With SOGGA, we obtain for Ga1 In1 Se3(010) surface in No. 9 (17.9 Å film) (remark: doubtful: it includes the strain energy of another functional's geometry) a surface energy of 0.3 J m⁻².
With DFT-r2SCAN, we obtain for As1 Cu1 Mg1(10-10) surface in No. 186 (7.1 Å film) a surface energy of 1.1 J m⁻².
With DFT-PBEsol, we obtain for Cs1 Se3 Sn1(100) surface in No. 2 (11.8 Å film) a surface energy of 0.2 J m⁻².
Calculations on Mo2 Ti1(10-11) surface in No. 164 (8.9 Å film) with PET-MAD-S 1.6 (machine-learned potential) yield a surface energy of 2.9 J m⁻².
With DFT-PBEsol, we obtain for Hf1 Si2 Ta3(110) surface in No. 42 (4.4 Å film) a surface energy of 2.5 J m⁻².
With r2SCAN+rVV10, we obtain for N1 O1 Sc2(110) surface in No. 15 (9.5 Å film) a surface energy of 2.1 J m⁻².
Calculations on La1 Ni1 O4 Sr1(100) surface in No. 107 (5.7 Å film) with DFT-HSE06 (remark: doubtful: it includes the strain energy of another functional's geometry) yield a surface energy of 1.2 J m⁻².
With DFT-r2SCAN, we obtain for the (11-20) surface of Mg4IrPtIn2 in P-6m2 (9.2 Å film) a surface energy of 1.1 J m⁻².
Calculations on Hg1 Te5 Zn4(100) surface in No. 44 (8.7 Å film) with DFT-r2SCAN yield a surface energy of 0.3 J m⁻².
Calculations on Al1 Pt2 Sc3(100) surface in No. 71 (3.5 Å film) with DFT-r2SCAN yield a surface energy of 1.4 J m⁻².
With DFT-HSE06, we obtain for the (001) surface of Au3Ag4 in C2/m (12.5 Å film) (remark: doubtful: it includes the strain energy of another functional's geometry) a surface energy of 0.8 J m⁻².
Calculations on Al2 In1 Zn2(100) surface in No. 139 (5.9 Å film) with DFT-r2SCAN yield a surface energy of 0.9 J m⁻².
Calculations on Al1 Co2 Cu2(001) surface in No. 139 (14.2 Å film) with SevenNet-l3i5 (machine-learned potential) yield a surface energy of 1.1 J m⁻².
Calculations on S2 Se1 Te2 Zn5(010) surface in No. 8 (4.0 Å film) with DFT (LDA) (remark: doubtful: it includes the strain energy of another functional's geometry) yield a surface energy of 0.4 J m⁻².
Calculations on the (001) surface of Ti2ZnN in Cmcm (8.3 Å film) with PET-OMat-S (machine-learned potential) yield a surface energy of 1.7 J m⁻².
With DFT-r2SCAN, we obtain for Ba1 Ga2 Ir1 Pt1(100) surface in No. 129 (4.4 Å film) a surface energy of 1.0 J m⁻².
Calculations on the (110) surface of NaAuC2 in P4/mmm (7.9 Å film) with DFT-r2SCAN yield a surface energy of 0.2 J m⁻².
With DFT-HSE06, we obtain for Pb3 S2 Se1(010) surface in No. 11 (6.0 Å film) a surface energy of 0.1 J m⁻².
Calculations on the (100) surface of Mg4NiO5 in C2/m (4.3 Å film) with r2SCAN+rVV10 (remark: doubtful: it includes the strain energy of another functional's geometry) yield a surface energy of 3.6 J m⁻².
Calculations on Mg1 O4 Os1(010) surface in No. 65 (16.2 Å film) with MS-B86bl yield a surface energy of 0.6 J m⁻².
Calculations on Ir3 Mg1 V2(101) surface in No. 123 (8.2 Å film) with SevenNet-0 (machine-learned potential) yield a surface energy of 2.3 J m⁻².
With DFT-r2SCAN, we obtain for As1 N1 Ti2(11-20) surface in No. 160 (6.3 Å film) a surface energy of 1.8 J m⁻².
Calculations on Au1 Ga2 Rh1 Sr1(110) surface in No. 129 (6.5 Å film) with rev-vdW-DF2 (remark: doubtful: it includes the strain energy of another functional's geometry) yield a surface energy of 1.2 J m⁻².
Calculations on Al5 As1 P4(010) surface in No. 8 (3.9 Å film) with r2SCAN+D4 (remark: doubtful: it includes the strain energy of another functional's geometry) yield a surface energy of 0.9 J m⁻².
With DFT (LDA), we obtain for Al2 Ga3 P2 Sb3(11-20) surface in No. 160 (8.3 Å film) (remark: doubtful: it includes the strain energy of another functional's geometry) a surface energy of 0.7 J m⁻².
Calculations on Ba1 Cu2 Si1(010) surface in No. 59 (13.1 Å film) with DFT-r2SCAN yield a surface energy of 0.9 J m⁻².
Calculations on As2 Na2 Th1(10-11) surface in No. 164 (17.2 Å film) with r2SCAN+SOC (remark: doubtful: it includes the strain energy of another functional's geometry) yield a surface energy of 1.4 J m⁻².
Calculations on Al3 As2 Sb1(10-10) surface in No. 186 (3.6 Å film) with DFT (LDA) (remark: doubtful: it includes the strain energy of another functional's geometry) yield a surface energy of 0.6 J m⁻².
With PET-OMAD-S (machine-learned potential), we obtain for the (101) surface of Y5Ru4Ga in P4/mmm (13.3 Å film) a surface energy of 1.7 J m⁻².
With r2SCAN+rVV10, we obtain for C1 Cr1 N2 Ti2(010) surface in No. 71 (8.3 Å film) (remark: doubtful: it includes the strain energy of another functional's geometry) a surface energy of 1.9 J m⁻².
With HISS, we obtain for Al3 Zn1(110) surface in No. 123 (4.0 Å film) (remark: doubtful: it includes the strain energy of another functional's geometry) a surface energy of 1.1 J m⁻².
With MS-B86bl, we obtain for Ga3 Mg1 Pt1(100) surface in No. 107 (7.6 Å film) (remark: doubtful: it includes the strain energy of another functional's geometry) a surface energy of 0.9 J m⁻².